Simulation summary

[HSE06@PBE] S₂W, two-dimensional (2D) nanosheet: conduction band minimum below the vacuum level = 3.5 eV